DFT results

| crystal | symmetry | case | method | remark | Voronoi atomic spin population ρ [electrons] |
|---|---|---|---|---|---|
| HfZrO4 | Pc | Ta on Hf's site next to a vacancy of O, polar orthorhombic phase, Hf and Zr in alternate (001) planes, charge 0, spin 1/2, on the O site with 2 Hf and 2 Zr at a mean 2.19 Å, about C1 symmetry, nucleus: Ta with 6 O at 2.03 to 2.18 Å, part of the defect and with the most spin | PBEsol on HSE06 geometries | - | 0.454 |
| wurtzite AlN | P63mc | Ti on Al's site next to Zr on Al's site, charge -1, spin 1/2, about Cs symmetry, nucleus: Ti with 4 N at 2.01 to 2.09 Å, part of the defect, 2.66 Å from the atom with the most spin | PBEsol on HSE06 geometries | the ground state is unsure | 0.275 |